## cubic Mg₃N₂
DFT-r2SCAN results
remark: without LO-TO splitting
highest optical phonon frequency at Γ: 626 1/cm

## orthorhombic CuTiSn₂S₅ [Cmc2₁, no. 36]
r2SCAN+rVV10 results
remark: has imaginary modes; without LO-TO splitting
highest optical phonon frequency at Γ: 357 1/cm